Formula	System	Method	Remark	Reflected Xe kinetic energy [eV]	Energy ratio E1/E0 of the scattered Xe projectile [%]	Polar exit angle θf of scattered Xe, measured from the normal [°]	Angle between the incident and final velocities of the scattered Xe [°]
bare Pt(111)	one impact of a neutral 6.8 eV Xe atom, incident at 30° from the normal, on a line that passes 2.00 Å from Pt at the top and 1.15 Å from Pt at the top, slab at 0 K	r2SCAN molecular dynamics	not checked against measurements; one trajectory, not a mean	2.86	42.1	41	110